Computed values

Within r²SCAN+rVV10 on r²SCAN geometries, the recoil ejection of C from the surface of 4H-SiC(0001):H, one H per outermost Si atom (kick 25° from the outward normal at a random open azimuth to the C atom, which has 4 C-Si bonds to the surface and lies 2.10 Å below the highest atom, 0.98 nm² cell at 0 K) (remark: not checked against measurements) is found to have a rigid dissociation energy for loss of neutral C (no atoms relaxed) of 13.32 eV.